DFT results

ordered Hf0.5Ti0.5NbO4 [Pmmm] by r2SCAN meta-GGA (remark: doubtful: it includes the strain energy of another functional's geometry) -> formation enthalpy -3.11 eV/atom
ordered Cs0.5K0.5TlO [P-1] by r2SCAN meta-GGA -> average distance d_avg from Cs to the 3 nearest atoms 2.959 Å
In2GaSbAs2 [P3m1], neutral Ga-on-Sb antisite (next to 3 Ga and 1 In), 36-atom supercell, referenced to the pure elements by r2SCAN meta-GGA -> defect formation energy 1.34 eV
CaN2 [I4/mmm], O substituting for N, 1 in 16 by r2SCAN meta-GGA -> density of states within about 0.4 eV of the Fermi energy 0.454 states/eV per atom